Computed values

At the TPSS level, Co₂Zn₂Ge [P-3m1] (remark: doubtful: it includes the strain energy of another functional's geometry) shows a ΔHf of -0.07 eV atom⁻¹. At the WC level, ZrTiCu [I4mm] shows a density of states within about 0.2 eV of the Fermi energy of 0.655 states/eV per atom and an avg. Fermi velocity vF of 3.258 10⁵ m/s.